DFT results

Sc5Co4Ga [P4/mmm] was studied in r²SCAN, where its formation energy equals -0.42 eV/atom.
Within CHGNet 0.3.0 (machine-learned potential), TaCoNi2 [#38] (biaxially strained by +1.5% in the (001) plane) is found to have a volume of 12.3 Å³/atom.